First-principles data

At the DFT-PBEsol level, cubic Ga2Ge2O7 [Fd-3m] (remark: doubtful) shows a hole mass (harmonic mean over directions) of 1.545 m_e.
According to SevenNet-l3i5+D3(BJ) (machine-learned potential), tetragonal ordered Ba0.25Ca0.75O [P4/mmm] has a volume of 16.2 Å³/atom.
At the vdW-DF2 level, TlScF6 [R-3] shows a volume of 15.3 Å³/atom.
According to DFT-PBEsol, tetragonal ScTaGa [P4/nmm] has a resistivity times mean free path, ρλ (along c) of 88.44 10⁻¹⁶ Ω m² and a Poisson's ratio (Hill average) of 0.371.
At the DD-r²SCANH level, IF3 [Cmc21] shows a computed smallest direct gap of 4.917 eV.
At the MACE-MPA-0 (machine-learned potential) level, orthorhombic CsAuO2 [Cmcm] shows a formation energy of -0.94 eV/atom.
At the PET-OMat-S (machine-learned potential) level, hexagonal NbIrCo [P63/mmc] (under uniaxial strain of +3.6% in the [11-20] direction) shows a volume of 14.4 Å³/atom.
According to PBEsol+SOC, tetragonal RuPdSi2 [P4/mmm] has a density of states within about 0.2 eV of the Fermi level of 0.438 states/eV per atom and a mean Fermi velocity of 5.164 10⁵ m/s.